- Li$_3$NbO$_4$ in P2/c: HSE06 hybrid DFT theoretical lowest direct bandgap 5.673 eV
- Sc$_{10}$FeRu in P$\bar{1}$: HSE06 hybrid DFT heat of formation -0.10 eV atom⁻¹
- WGaBr$_6$ in F$\bar{4}$3m: DFT (PBEsol) heat of formation -0.58 eV atom⁻¹
- La$_6$GaPb$_2$ in Amm2: vdW-DF3-opt2 electronic DOS in a window of about ±0.2 eV centered on the Fermi energy 1.054 states/eV per atom
- CaMgCu2P2 in P-3m1: r²SCAN+D3(BJ) electronic DOS in a window of about ±0.2 eV centered on the Fermi energy 0.054 states/eV per atom
- GaAlSTeSe in P1, -1.5% biaxial strain in the (100) plane: HSE06 hybrid DFT theoretical lowest direct bandgap 2.861 eV, median optical transition energy 6.073 eV
- FeCo$_4$Ni$_2$Pd in Pm: r2SCAN meta-GGA a-axis length 4.321 Å, unit-cell parameter b 2.564 Å, lattice parameter c 8.434 Å, ρ$_{calc}$ 9.330 g/cm³, mean NN distance 2.454 Å, conventional-cell β 101.1 deg
- HgCl2 in Pnma: TASK theoretical energy band gap 4.29 eV; vs lab value: band gap 4.4 eV
- Ni5PdGe3 in Amm2: DFT (PBEsol) volume per atom 12.2 Å^3/atom
- Pb$_2$CdS$_2$Se in Imm2, sheared by +1.5% between the [001] and [100] axes: HSE06 hybrid DFT effective mass of electrons 0.19 m_0
- MgNi$_2$Al in P4/mmm: DFT-LDA elastic-constant Debye temperature T$_D$ 473.8 K
- NaLi$_2$AcP$_2$ in P$\bar{3}$m1: DFT (PBEsol) v$_t$ (polycrystal) 3.044 km/s, elastic-constant Debye temperature T$_D$ 369.5 K
- Fe$_2$Pd$_6$Au in Fmmm, AFM, alternating (010) planes: DFT (PBEsol) volume per atom 14.3 Å^3/atom
- Mn$_2$Co$_5$Pt in P4mm: DFT (PBEsol) a-axis length 2.728 Å, lattice parameter c 12.51 Å, ρ$_{calc}$ 10.70 g/cm³, mean NN distance 2.443 Å, distance from manganese to the closest atom in its first coordination shell 2.424 Å, longest Mn bond length in the first coordination shell 3.000 Å
- Ca$_2$Ir$_4$GaSi$_3$ in P$\bar{4}$m2: SevenNet-l3i5 (machine-learned potential) heat of formation -0.86 eV atom⁻¹
- Sc$_3$Rh$_2$Pt in P4/mmm, -3% (001) biaxial strain, out-of-plane dimension fixed: DFT-LDA (remark: doubtful: the k-mesh, or the interpolation on it, may be too coarse) electronic DOS in a window of about ±0.2 eV centered on the Fermi energy 0.440 states/eV per atom, strain energy E$_s$ 36.49 meV per atom, mean in-plane stress (negative in compression) -12.46 GPa